| crystal | space group | system | functional | remark | result |
|---|---|---|---|---|---|
| hexagonal La2O3 | P-3m1 | Si on La's site next to Si on La's site, charge 0, C1 but nearly Cs symmetry, local vibrational mode: the 5th highest of 6, mainly a stretch of O-Si | DFT-r2SCAN | its lab check passed, but had no case like this | isotope shift of the harmonic wavenumber (³⁰Si in place of ²⁸Si at both of the defect's Si) -7.8 cm-1; isotope shift of the harmonic wavenumber (¹⁸O in place of ¹⁶O at an O 1.72 Å from the defect's Si) -22.9 cm-1 |
| monoclinic hafnium(IV) oxide | No. 14 | O-site N next to O-site N (NO–NO), on the O site with 3 Hf neighbours at a mean 2.08 Å and the O site with 3 Hf neighbours at a mean 2.08 Å, net spin 1 μB at charge +3 and 2 μB at charge +2, in a metastable form at charge +2 | DD-r2SCAN | it has rearranged away from the named sites; the host also self-traps holes; such values missed their lab check | emission width at 0 K (hole capture at charge +2) 0.61 eV |
| the gas-phase ion-pair formation e⁻ + Mg(iPr)2 → Mg(iPr)⁻ + iPr⁺ + e⁻ | - | - | B2GP-PLYP-D3(BJ)//ωB97X-D3(BJ) | not checked against measurements | thermochemical threshold energy at 0 K 8.51 eV |
| monoclinic YAl3N4 | No. 8 | Al-site Re (ReAl), an ordered alloy, on the 2a site with 4 N neighbours at a mean 1.96 Å | DD-RSH-CAM | spin-orbit coupling matters here, and is left out; less sure for a partly filled d or f shell; a charge may not be stable | transition level above valence band (-1/-2) 4.10 eV; transition level below conduction band (-1/-2) 0.16 eV |
| Si vacancy near the interface of HfO2/SiO2 on Si (110) | - | 4.4 Å into the Si from interface 1, the upper (110) face of Si against SiO2, at a site bonded to 4 Si | DFT-HSE06 | one site in one model; this method missed its lab check | isotropic Si-29 hyperfine coupling of the atom with the most spin (charge state -1) -308.6 MHz |
| Mg-doped Σ7 (321)[-111] symmetric tilt grain boundary of fcc Cu | - | substituting for Cu, 4.18 solute atoms per nm² | LAK + Landauer transport | the same calculation in r2SCAN missed its lab check on pure metals' clean boundaries; the solute changed the boundary's structure; may not be converged | specific resistance added to the clean boundary's -0.008 fΩ m²; specific resistance 0.154 fΩ m²; mean electron reflection probability 15.0 %; Landauer conductance per area 0.9718 ×10¹⁵ S/m² |
| the reaction 2 NiCp2(g) + 3 [Al(CH3)2Cl]2(g) + 31/6 H2(g) → Ni2Al3(s) + 3 Al(CH3)Cl2(g) + 4 CpH(g) + 2/3 C2H4(g) + 23/3 CH4(g) | - | - | CCSD(T) with measured sublimation enthalpies and rev-vdW-DF2's formation energy of the solid | - | reaction enthalpy at 298 K -2.75 eV |
| Mo(110)-(2×1)-O surface, 0.5 ML O in threefold hollows | - | band of the rock of CH3 bonded to Si (mixed with the antisymmetric Si-C stretch of CH3 bonded to Si; the 3rd highest in wavenumber of 3 such; 3 modes per cell) at the reacting site after the step SiMe3(NMe2) → SiMe3* + NMe2*, 1.1 nm² cell | rev-vdW-DF2 | not checked against measurements; the product may have lower forms | infrared intensity (per cell, field normal to the surface) 0.2 km/mol |
| CrF3(01-12) at its fivefold site | - | reaction Cr* + 3 F* + HCl(g) → Cr vacancy + CrF2Cl(g) + HF(g) at a top Cr atom (originally bonded to 5 F), 1.27 nm² cell | RPBE//r2SCAN+rVV10 | r2SCAN+rVV10 missed its lab check on which materials etch; includes a rearrangement of the surface | overall reaction energy per atom removed 2.97 eV |
| ferroelectric LiNbO3 | R3c | Au on Li's site | r2SCAN with HSE06 band edges | spin-orbit coupling matters here, and is left out; less sure for a partly filled d or f shell; an unsure finite-size correction; the host's gap is unsure | transition level above valence band (+4/+2) 2.00 eV; transition level below conduction band (+4/+2) 3.03 eV |
| non-crystalline Ga-Zn oxide of metal composition Ga:Zn = 1:1 | - | Ga atom (bonded to 4 O; 3.35 Å from the defect) at an O vacancy (charge +2; the missing O was bonded to 1 Ga and 3 Zn; nearest metals Ga at 2.2 Å, Zn at 2.7 Å, Zn at 2.8 Å, Zn at 2.8 Å and Zn at 3.1 Å) | DFT-r2SCAN | not checked against measurements; a learned potential made the glass; includes a lasting rearrangement of the glass; without the cell's charged background, about 0.2 eV higher per unit of positive charge; with the core hole its sign may differ | initial-state Ga 1s binding-energy shift (relative to its element's mean in the defect-free film) -0.09 eV; initial-state Ga 1s binding-energy shift (relative to the same atom without the defect) 0.10 eV |
| amorphous In-Ga-Zn oxide (In:Ga:Zn = 2:1:3) | - | In atom (bonded to 5 O; 3.26 Å from the defect) at interstitial H (charge -1; as a hydroxyl; nearest metals Zn at 2.4 Å, Ga at 2.4 Å, In at 2.6 Å, In at 2.8 Å and Zn at 3.0 Å) | DFT-r2SCAN | not checked against measurements; a learned potential made the glass; metals trap two of the electrons, and in HSE06 such forms are almost never as stable as charge +1; without the cell's charged background, about 0.2 eV higher per unit of positive charge; with the core hole its sign may differ | initial-state In 1s binding-energy shift (relative to its element's mean in the defect-free film) 0.27 eV; initial-state In 1s binding-energy shift (relative to the same atom without the defect) 0.22 eV |